{"compound": "a-SiO2 (1 OH per 6 Si, Si36O75H6 supercell)", "system": "reaction Si-O + HF → Si-F + H-O of one molecule with one Si-O bond, lowest found in a search over such bonds", "method": "rev-vdW-DF2 on r2SCAN+rVV10 geometries", "remark": "barely checked against measurements; the glass is a bond-switching model; probably about 0.2 eV too low, to judge by coupled cluster on molecules; the attacked bond doesn't fully break", "saddle-point energy (isolated molecule + pristine glass taken as zero) [eV]": 0.46}